B3 BeTe; r2SCAN+rVV10; calculated minimum direct energy gap 4.02 eV; vs experimental value: smallest direct gap = 4.2 eV